{"formula": "MoN", "sg": "Pnma, no. 62", "case": "Cr dissolved, chemical potentials bounded by the elemental phases or spontaneous vacancy formation, competing compounds not considered", "xc": "PBEsol on r2SCAN geometries", "remark": "the same calculation in r2SCAN missed its lab check; the perfect host can distort, which makes this less sure; this route is in doubt", "equilibrium activation energy of diffusion by Mo vacancies, from its most stable site (Mo-rich) [eV]": 3.66, "equilibrium activation energy of diffusion by Mo vacancies, from its most stable site (N-rich) [eV]": 2.59}
{"formula": "MoC", "sg": "P-6m2, no. 187", "case": "Ga dissolved, chemical potentials bounded by the elemental phases or spontaneous vacancy formation, competing compounds not considered", "xc": "r2SCAN", "remark": "this method missed its lab check; this route is in doubt", "equilibrium activation energy of diffusion by Mo vacancies, from its most stable site (Mo-rich) [eV]": 8.10, "equilibrium activation energy of diffusion by Mo vacancies, from its most stable site (C-rich) [eV]": 7.67}
{"formula": "Mo3Si", "sg": "Pm-3n, no. 223", "case": "Ti dissolved, chemical potentials bounded by the elemental phases or spontaneous vacancy formation, competing compounds not considered", "xc": "optB86b-vdW on r2SCAN geometries", "remark": "the same calculation in r2SCAN missed its lab check", "equilibrium activation energy of diffusion by Mo vacancies, from its most stable site (Mo-rich) [eV]": 5.22, "equilibrium activation energy of diffusion by Mo vacancies, from its most stable site (Si-rich) [eV]": 4.82}
{"formula": "MoP", "sg": "P-6m2, no. 187", "case": "Mn dissolved, chemical potentials bounded by the elemental phases or spontaneous vacancy formation, competing compounds not considered", "xc": "RPBE on r2SCAN geometries", "remark": "the same calculation in r2SCAN missed its lab check", "equilibrium activation energy of diffusion by Mo vacancies, from its most stable site (Mo-rich) [eV]": 5.65, "equilibrium activation energy of diffusion by Mo vacancies, from its most stable site (P-rich) [eV]": 4.40}
{"formula": "Mo3Al", "sg": "Pm-3n, no. 223", "case": "Na dissolved, chemical potentials bounded by the elemental phases or spontaneous vacancy formation, competing compounds not considered", "xc": "RPBE on r2SCAN geometries", "remark": "the same calculation in r2SCAN missed its lab check; this route is in doubt", "equilibrium activation energy of diffusion by Mo vacancies, from its most stable site (Mo-rich) [eV]": 5.52, "equilibrium activation energy of diffusion by Mo vacancies, from its most stable site (Al-rich) [eV]": 5.05}
{"formula": "Mo2C", "sg": "Pbcn, no. 60", "case": "Ag dissolved, chemical potentials bounded by the elemental phases or spontaneous vacancy formation, competing compounds not considered", "xc": "optB86b-vdW on r2SCAN geometries", "remark": "the same calculation in r2SCAN missed its lab check", "equilibrium activation energy of diffusion by Mo vacancies, from its most stable site (Mo-rich) [eV]": 5.25, "equilibrium activation energy of diffusion by Mo vacancies, from its most stable site (C-rich) [eV]": 4.97}